First-principles data

Compound  Symmetry  Method  Enthalpy of formation [eV per atom]
Sn2ZrTiO6  Pmm2  DFT-r2SCAN  -2.56
Nb3MoN4  P-6m2  PET-OMat-S (machine-learned potential)  -0.95